Computed values

Within HSE06 + SOC, CdGaAsS [R3m, No. 160] is found to have an intrinsic Seebeck coefficient at 900 K with DOS scattering of -731 uV/K.
Holes in SmAlGe [I41md] was studied in HSE06, where its peak thermoelectric power factor per relaxation time at room temperature equals 19 ×10¹⁰ W/(m K² s), its peak thermoelectric power factor per relaxation time at 600 K equals 55 ×10¹⁰ W/(m K² s) and its peak thermoelectric power factor per relaxation time at 900 K equals 81 ×10¹⁰ W/(m K² s).